Computed values

formula; symmetry; case; functional; remark; mean electron mass [m_e]
Mo₂VReS₈; Imm2; (010) biaxial strain, ε_∥ = +2.4%, ε_⊥ = 0; r2SCAN+D3(BJ); doubtful: the gap is so narrow that the bands may be inverted; 0.77